First-principles data

At the hybrid HSE06, Reuss's bound at 300 K level, ZrVB2O6 (R-3, rhombohedral) shows a Reuss bound on the bulk modulus at 300 K calculated with the HSE06 hybrid functional of 142.6 GPa.